Calculated properties

## TiCuAl2 (P4/mmm)
HSE06 results
mean density of states in a window of roughly ±0.2 eV centred on E_F: 0.338 states/eV per atom
⟨v_F⟩: 6.002 10⁵ m/s

## MgZn2O3 (I-4m2), +1% isotropic strain within the (001) plane
PET-OMat-S (machine-learned potential) results
elastic strain energy: 0.845 meV atom⁻¹
mean in-plane normal stress in the tension-positive convention: 1.095 GPa

## Sr2TlIO6 (R3)
MS-PBEl results
volume per atom: 17.8 Å^3/atom

## Y2Mn3NiGe4 (C222)
r2SCAN results
remark: doubtful: the cell isn't fully relaxed
mean density of states in a window of roughly ±0.4 eV centred on E_F: 0.600 states/eV per atom
spin polarization ratio near the Fermi energy: -17.38 %
max. atomic spin moment m_s: 3.497 μB
ΔH_mix relative to YMn2Ge2 (I4/mmm) and YNi2Ge2 (I4/mmm): 35.07 meV atom⁻¹

## BaSrSnTe3 (C2/m)
PBEsol results
G_VRH: 19.00 GPa
Hill-averaged Young's modulus: 48.31 GPa
frequency of the highest optical mode at Γ in the computed cell: 140.3 cm^-1
ΔH_mix relative to Ba2SnTe3 (P-3m1) and Sr2SnTe3 (P-3m1): 3.039 meV atom⁻¹
ν_H: 0.272
speed of sound (longitudinal, polycrystalline): 3.319 km/s

## BaN6 (Fddd)
PET-MAD-S 1.6 (machine-learned potential) results
softest optical mode frequency at q = 0 (negative if unstable): 53.52 cm^-1

## Al3PAs2 (P3m1)
PBEsol results
softest optical mode frequency at q = 0 (negative if unstable): 65.27 cm^-1
average ε_∞: 9.107
directionally averaged lattice thermal conductivity κ_L at 300 K: 46.49 W/m·K
κ_ph(300 K) perpendicular to the c axis: 50.98 W/m·K
c-axis lattice thermal conductivity at 300 K: 37.50 W/m·K
orientation-averaged phonon thermal conductivity at 300 K for isotopically pure material: 46.49 W/m·K

## Ga5AlP4As2 (P3m1)
r2SCAN results
remark: without LO-TO splitting
highest Γ-point phonon frequency: 462 cm^-1

## HfTiC2 (Pmmn)
r2SCAN results
e-ph coupling constant: 0.224
mean free path of electrons at 300 K: 18.84 nm

## Ba2CaTe3 (P-3m1)
PET-OMat-S (machine-learned potential) results
bulk modulus: 31 GPa

## Ag2HgSiS3Te (Cm)
r2SCAN results
softest optical mode frequency at q = 0 (negative if unstable): 17.51 cm^-1

## CdSnSe (P3m1)
r²SCAN+SOC results
formation energy: -0.21 eV/atom

## CsLiHgF6 (P3m1)
r2SCAN results
remark: doubtful: two programs disagree under PBEsol
volume per atom: 19.5 Å^3/atom

## Cs4Pt2S2TeSe (Cm)
LDA results
bulk modulus: 35 GPa

## Nb5VMo2 (C2), uniaxial strain ∥ [100]: -4.5%
r²SCAN+rVV10 results
mean density of states in a window of roughly ±0.2 eV centred on E_F: 0.892 states/eV per atom

## YGaAl2N4 (Pmm2)
optPBE-vdW results
remark: without LO-TO splitting
highest Γ-point phonon frequency: 682 cm^-1